Simulation summary

Calculations on AlCl₃ (R-3) with HSE03 yield a calculated band gap of 6.60 eV.
With DFT-r2SCAN, we obtain for the (11-20) surface of PdAuIn (R-3m) (6.6 Å film) a calculated band gap of 0.00 eV.
With HSE06+D3, we obtain for a 2D sheet of Zr₃S₅Te (P31m) (2 monolayers) a calculated band gap of 1.47 eV.
Calculations on the Ga₃IrY₂ (10-10) surface (P6₃/mmc) (film 9.4 angstroms in thickness) with DFT-HSE06 yield a calculated band gap of 0.00 eV.
With DFT-r2SCAN, we obtain for AlZr₂HfN (Cmcm) a calculated band gap of 0.00 eV.
Calculations on the ZnAu₃Y₃Mg₂ (010) surface (Amm2) (film 19.5 angstroms in thickness) with optB88-vdW yield a calculated band gap of 0.00 eV.
Calculations on ZnAg₄Sr (P-6m2) with optPBE-vdW yield a calculated band gap of 0.00 eV.
Calculations on the IrRu (001) surface (Pmma) (film 9.4 angstroms in thickness) with PBEsol+DMFT yield a calculated band gap of 0.00 eV.
With DFT-PBEsol, we obtain for the Zn₃Au₂Rh (110) surface (P4/mmm) (film 4.3 angstroms in thickness) a calculated band gap of 0.00 eV.
Calculations on the Cu₂MgCaP₂ (11-20) surface (P-3m1) (film 3.9 angstroms in thickness) with DFT-HSE06 yield a calculated band gap of 0.97 eV.
Calculations on GaRuV (I4mm) with DFT-HSE06 yield a calculated band gap of 0.00 eV.
With DFT-HSE06, we obtain for the Pd₂Co₃Fe₅ (101) surface (P4/mmm) (film 5.4 angstroms in thickness) a calculated band gap of 0.00 eV.
With AM05, we obtain for the (11-20) surface of Mg2Pd4AuBi (R-3m) (9.1 Å film) a calculated band gap of 0.00 eV.
With LDA+SOC, we obtain for CoIr₈ (I4/mmm) a calculated band gap of 0.00 eV.
Calculations on the Ru₂NbTi (110) surface (P4/mmm) (film 8.6 angstroms in thickness) with DFT-HSE06 yield a calculated band gap of 0.00 eV.
Calculations on BeCu2Cl4 (I-42m) with PBEsol+U yield a calculated band gap of 3.56 eV.
With DFT-PBEsol, we obtain for a (100) film of Sr2ZnPAs (about 14 Å thick (on the ordered crystal's own axes), with N for the outermost P) a calculated band gap of 0.40 eV.
With r²SCAN+rVV10, we obtain for the (100) surface of Y3Ni2Si2 (Immm) (6.0 Å film) a calculated band gap of 0.00 eV.
Calculations on Li2MgZnN2 (R3m) with DFT-HSE06 yield a calculated band gap of 2.64 eV.
Calculations on the Cu₂Pd₆Ge (10-10) surface (P-62m) (film 12.5 angstroms in thickness) with DFT-HSE06 yield a calculated band gap of 0.00 eV.
Calculations on NbMo2 (Fd-3m) with HSE12s yield a calculated band gap of 0.00 eV.
Calculations on a (010) film of NiAgSe3 (about 12 Å thick (on the ordered crystal's own axes)) with DFT-HSE06 yield a calculated band gap of 0.00 eV.
With DFT-r2SCAN, we obtain for the (010) surface of Cs2NiPo2 (Immm) (8.4 Å film) a calculated band gap of 0.72 eV.
Calculations on the PbScIO₆ (11-20) surface (P312) (film 10.7 angstroms in thickness) with HSEsol yield a calculated band gap of 3.44 eV.